* otherwise H-passivated Ge(001)-(2×1) surface, band of the antisymmetric Si-H stretch of SiH3 bonded to Ge (4 modes per cell) at the reacting site after the step Si2H6(g) → SiH3* + SiH3* (at the two atoms of one dimer (bare Ge and bare Ge)), 2.6 nm² surface cell: PBEsol (remark: not checked against measurements; the product may have lower forms; rough, from few k-points) IR intensity per cell summed over both in-plane directions 330 km/mol
* hydroxylated (1̄11)-oriented monoclinic HfO₂ surface with 2.3 × 10¹⁴ terminal and 2.3 × 10¹⁴ bridging OH per cm², band of the antisymmetric C-H stretch of CH3 bonded to Si (mixed with the antisymmetric C-H stretch of CH3 bonded to N; 5 modes per cell) at the reacting site after the step O-H* + SiMe2(NMe2)2 → O-SiMe2(NMe2)* + HNMe2, 1.3 nm² surface cell: rev-vdW-DF2 (remark: not checked against measurements; the product may have lower forms) surface-normal component of the infrared intensity per cell 12 km/mol
* H/Si(100)-(2×1) at 1 ML coverage (one H on each dimerized Si), band of the symmetric C-H stretch of CH3 bonded to C (one mode per cell) at the reacting site after the step Si-H* + Si(nPr)(OMe)3 → Si-Si(nPr)(OMe)2* + MeOH, 1.2 nm² surface cell: r²SCAN+rVV10 (remark: not checked against measurements; this method's intensities are noisy on Si and Ge, and weak ones by twofold or more; the product may have lower forms) surface-normal component of the infrared intensity per cell 13 km/mol
* Q³ α-cristobalite SiO₂(101) surface (4.9 SiOH nm⁻²), band of the bend of OH bonded to Si (mixed with the bend of CH bonded to two C and Hf; the higher in wavenumber of 2 such; one mode per cell) at the reacting site after the step O-H* + Hf(MeCp)2Me(OMe) → O-Hf(MeCp)2(OMe)* + CH4, 1.6 nm² surface cell: PBEsol (remark: not checked against measurements; the product may have lower forms) surface-normal component of the infrared intensity per cell 45 km/mol